compound; case; functional; remark; result
polar orthorhombic Hf₀.₅Zr₀.₅O₂ (space group Pca2_1) with 6.25% of the cations replaced by Al and 3.12% by W; σ = 0, Zr₁₅Hf₁₄Al₂WO₆₄ SQS (one configuration), homogeneous P reversal through Pbcm, O anions traversing the metal planes; r2SCAN+rVV10; -; "average volume per cation in the transition-state structure 32.27 Å3; calculated band gap (at the transition state) 2.94 eV"
layered hexagonal phase of GaN containing strontium at 16.7% and germanium at 16.7% of the cation sites, constrained to stay flat; σ = 0, single SQS configuration, Ga₃₂Sr₈Ge₈N₄₈; r2SCAN+rVV10; -; "cell volume divided by the number of cation sites 25.26 Å3; lattice parameter ratio c/a 1.413"
polar orthorhombic (Pca21) ZrO2 with Sr on 6.25% of the cation sites and compensating vacancies on 3.12% of the O sites; clamped to the polar phase's (001) plane at 0% biaxial strain, in its own lowest orientation, one quasi-random Zr30Sr2O62 cell; r2SCAN+rVV10; -; "cell volume divided by the number of cation sites 34.42 Å3; σin-plane, mean (+ tensile, − compressive) 0.0 GPa"
wurtzite-structure GaN containing 4.17 at.% lithium and 4.17 at.% phosphorus relative to total cations; cell relaxed to zero stress, single Ga₄₄Li₂P₂N₄₈ SQS, all units switched together via the layered hexagonal phase; r2SCAN+rVV10; -; "average volume per cation in the transition-state structure 21.97 Å3; c/a (TS) 1.437; calculated band gap (at the transition state) 1.67 eV"
polar orthorhombic Hf₀.₅Zr₀.₅O₂ (space group 29) with cation-site Er at 6.25% and compensating O vacancies on 1.56% of the O sublattice; Hf₁₅Zr₁₅Er₂O₆₃ SQS (one configuration), (001) film strained biaxially by -2%, collective polarization reversal, o-t-o path; r2SCAN+rVV10; 4f levels left out; "average volume per cation in the transition-state structure 32.90 Å3; calculated band gap (at the transition state) 4.17 eV"
polar orthorhombic HfO₂ (space group 29) with cation-site Y at 6.25% and compensating O vacancies on 1.56% of the O sublattice; Hf₃₀Y₂O₆₃ SQS (one configuration), (111) film strained biaxially by +2%, collective polarization reversal, o-t-o path; r2SCAN+rVV10; the tetragonal structure is distorted; "average volume per cation in the transition-state structure 33.99 Å3; calculated band gap (at the transition state) 4.25 eV"
P42/nmc tetragonal Hf₀.₅Zr₀.₅O₂ containing 3.12% aluminum and 3.12% phosphorus on the metal sites; σ = 0, single SQS configuration, Hf₁₅Zr₁₅AlPO₆₄; r2SCAN+rVV10; the tetragonal cell is distorted, and is tetragonal only on average; cell volume divided by the number of cation sites 33.17 Å3
wurtzite-structure GaN containing 25 at.% strontium and 25 at.% titanium relative to total cations; σ = 0, single SQS configuration, Ga₂₄Sr₁₂Ti₁₂N₄₈; r2SCAN+rVV10; -; "cell volume divided by the number of cation sites 26.95 Å3; lattice parameter ratio c/a 1.567; mean wurtzite u value 0.3885"
planar-constrained hexagonal h-GaN with 8.33% of the cations replaced by Fe; σ = 0, single SQS configuration, Ga₄₄Fe₄N₄₈; r2SCAN+rVV10; -; "cell volume divided by the number of cation sites 22.20 Å3; lattice parameter ratio c/a 1.412; total magnetic moment of the cell (spin only, ferromagnetic initialization) 20 μB"
polar orthorhombic ZrO₂ (space group 29) with cation-site Nd at 6.25% and compensating O vacancies on 1.56% of the O sublattice; (001) film, equibiaxial strain -2%, one SQS realization, cell contents Zr₃₀Nd₂O₆₃; r2SCAN+rVV10; -; "cell volume divided by the number of cation sites 33.55 Å3; mean polar displacement of the anions from their fluorite sites 0.291 Å; σin-plane, mean (+ tensile, − compressive) -8.9 GPa"
(Y, Nb):ZrO₂, antipolar orthorhombic Pbca, Y/(all cations) = 6.25%, Nb/(all cations) = 6.25%; lattice-matched to the polar phase's (001) plane under +2% biaxial strain, own minimum-energy orientation, cation disorder from a single Zr₂₈Y₂Nb₂O₆₄ SQS; r2SCAN+rVV10; -; "cell volume divided by the number of cation sites 34.48 Å3; σin-plane, mean (+ tensile, − compressive) 7.3 GPa"
layered hexagonal phase of AlN containing calcium at 8.33% and titanium at 8.33% of the cation sites, constrained to stay flat; in-plane cell vectors of the wurtzite phase's (0001) plane scaled by +3% biaxial strain, one special quasi-random Al₄₀Ca₄Ti₄N₄₈ cell; r2SCAN+rVV10; -; "cell volume divided by the number of cation sites 20.12 Å3; lattice parameter ratio c/a 1.322; σin-plane, mean (+ tensile, − compressive) -11.9 GPa"
Si-doped polar orthorhombic Hf₀.₇₅Zr₀.₂₅O₂ (Pca2₁) with Si on 3.12% of cation sites; σ = 0, Hf₂₃Zr₈SiO₆₄ SQS (one configuration), homogeneous P reversal through Pbcm, O anions traversing the metal planes; r2SCAN+rVV10; -; "average volume per cation in the transition-state structure 32.48 Å3; calculated band gap (at the transition state) 4.52 eV"
wurtzite-structure AlN containing 4.17 at.% beryllium and 4.17 at.% titanium relative to total cations; zero external stress, single Al₄₄Be₂Ti₂N₄₈ SQS cell, lowest-lying free (unconstrained) switching path found, 48-f.u. cell; r2SCAN+rVV10; -; "average volume per cation in the transition-state structure 21.05 Å3; c/a (TS) 1.610; calculated band gap (at the transition state) 2.94 eV"
zinc blende GaN with Zn on 4.17% of the cation sites and Ge on 4.17% of the cation sites; stress-free, one quasi-random Ga44Zn2Ge2N48 cell; r2SCAN+rVV10; -; cell volume divided by the number of cation sites 22.64 Å3
polar orthorhombic (Pca21) HfO2 with Al on 12.5% of the cation sites and Mo on 6.25% of the cation sites; stress-free, one quasi-random Hf26Al4Mo2O64 cell, uniform polarization reversal with oxygen crossing the cation planes, through Pbcm; r2SCAN+rVV10; -; "average volume per cation in the transition-state structure 31.56 Å3; calculated band gap (at the transition state) 1.35 eV"